Calculated properties

RPBE//rev-vdW-DF2 run on surface reaction Ti(NH)Cl4(ads) + H(ads) → Ti(NH)Cl3(ads) + HCl(ads) on N/Ti-terminated TiN(100) (remark: only an estimate, as no saddle converged; a reactant or product has no intact minimum) finished: activation barrier from the separately adsorbed reactants = 1.28 eV
PBE0-D3(BJ)//ωB97X-D3(BJ) run on gas-phase dissociation GeH2(OMe2) → GeH(OMe2) + H (remark: not checked against measurements) finished: bond dissociation energy at 0 K = 2.88 eV
r2SCAN+rVV10 run on parallel WSe2 bilayer whose stacking order changes from AbA BcB to AbA CaC as one layer slides over the other, P = 8 GPa along the layer normal, ABC notation starting at the bottom, uppercase for anion sites (remark: not checked against measurements) finished: energy of a shear domain wall (Frenkel-Kontorova model) = 1.829 eV/nm, energy of a tensile domain wall (Frenkel-Kontorova model) = 2.885 eV/nm, width of a tensile domain wall (Frenkel-Kontorova model) = 3.44 nm
transition-state theory on r2SCAN+rVV10 run on amorphous Si3N4 with 4.3 NH2 and 4.3 NH per nm², H2O adsorbed on a full inhibitor layer of benzotriazole (bound by benzotriazole + NH2* → C6H4N3* + NH3; 3.4 per nm²), 1.16 nm² cell (remark: this method missed its lab check on layers' densities and losses; one patch of a glass that a learned potential made; the slab has a lower form) finished: Arrhenius activation energy of molecular desorption (250 °C) = 0.53 eV, log10 of the prefactor of molecular desorption in s⁻¹ (250 °C) = 15.7, log10 of the rate constant of molecular desorption in s⁻¹ (150 °C) = 9.3, log10 of the rate constant of molecular desorption in s⁻¹ (250 °C) = 10.6, log10 of the rate constant of molecular desorption in s⁻¹ (350 °C) = 11.4, log10 of the rate constant of molecular desorption in s⁻¹ (450 °C) = 12.0
r2SCAN run on wurtzite AlN with 4.17% Ca and 4.17% Ge on the cation sublattice, zero stress, one Al44Ca2Ge2N48 special quasirandom structure (SQS) (remark: the same calculation in r2SCAN+rVV10 missed its lab check) finished: optical permittivity perpendicular to c = 4.30, optical permittivity along c = 4.47
optB88-vdW//rev-vdW-DF2 run on elementary step CH3I* + * → CH3* + I* on θ-CuAl2(001) with Al termination (remark: the same calculation in rev-vdW-DF2 missed its lab check) finished: activation barrier from the adsorbed reactant = 0.55 eV, energy of the transition state relative to the gas-phase reactant = 0.00 eV
transition-state theory on r2SCAN+rVV10 run on pristine Ru(0001), RuO4 adsorbed on a full inhibitor layer of benzenethiol (bound by PhSH → C6H5* + S* + ½ H2; 1.9 per nm²), 1.57 nm² surface unit cell, gas-phase pressure of 10 Pa (remark: not checked against measurements; the inhibitors move aside, over an unknown barrier; with estimated vibrations) finished: log10 of the equilibrium fractional coverage by the intact molecule, ignoring reactions (250 °C) = 0.0
r2SCAN run on one additional Cl atom incorporated in an amorphous Ru50Ta50 matrix, in one cell, at the most stable site, with nearby atoms Ta 2.48, Ru 2.49, Ta 2.49, Ta 2.51, Ta 2.59 Å away, without zero-point energy (remark: not checked against measurements; a learned potential made the glass) finished: solution energy at the most stable site (per atom, from Cl2 gas) = 0.82 eV
ωB97M-V/SMD//B3LYP-D4 run on breaking of the Si-Sn bond in a cluster model of SiGeSn, SiH3-SnH3, on reaction with OH⁻ in the aqueous phase, 3 added explicit waters, c(etchant) = 1 mol/L, along the associative path (remark: this method missed its lab check; the change with temperature is unreliable) finished: Gibbs energy barrier at 80 °C (largest rise from the reactants or any minimum reached first) = 63.1 kJ/mol, log10 of the Eyring rate per bond in s⁻¹ (80 °C, 1 mol/L of etchant) = 3.5
LDA run on wurtzite GaN with Lu on 8.33% of the cation sites, (0001) film at -1% biaxial strain, one quasi-random Ga44Lu4N48 cell (remark: not checked against measurements) finished: electromechanical coupling kt² = 2.0 %
HSE06-D3(BJ)//r2SCAN+rVV10 with a CCSD(T) cluster correction run on otherwise Cl-covered Si(001)-2×1, reaction Si2H6(g) → SiH3* + SiH3* (dissociative adsorption) at the two atoms of one dimer (bare Si and bare Si), 2.36 nm² cell (remark: not checked against measurements) finished: adsorption energy before reaction (negative if bound) = -0.67 eV, reaction energy (from the separated reactants to the product) = -2.77 eV
r2SCAN run on a-InGaZnO4 at a low density of 5.53 g/cm³, In atom (neighbours O at 2.05, 2.09, 2.10, 2.16 and 2.20 Å; nearest metal Ga at 3.00 Å; 4.78 Å from the defect) at an O vacancy holding one H (charge 0; as H on metal; the missing O was bonded to 3 In and 1 Zn; nearest metals In at 1.8 Å, Zn at 2.2 Å, In at 2.5 Å, In at 2.7 Å and In at 2.8 Å) (remark: a learned potential made the glass; it may ionize in a larger cell; this form is never the stable one in HSE06) finished: net s spin on the atom (in its PAW sphere) = 0.002 electrons, net p spin on the atom (in its PAW sphere) = 0.000 electrons, net d spin on the atom (in its PAW sphere) = 0.000 electrons